Task: estimate the DFT (r2SCAN) result for the (101) surface of Ni2B (space group I4/mcm) (no spin).
Answer: E<sub>vac</sub> − E<sub>F</sub> 4.9 eV